Calculated properties

r2SCAN+rVV10 run on monoclinic Hf1 Nb2 O7 (space group Cm) finished: density ρ = 5.64 g/cm3, cohesive energy Ec = 7.17 eV/atom
r2SCAN+rVV10 run on tetragonal As2 S3 Si3 (space group P42/mnm) finished: density ρ = 2.29 g/cm3, formation energy ΔEcp relative to the most competing phases = 72 meV/atom, cohesive energy Ec = 4.12 eV/atom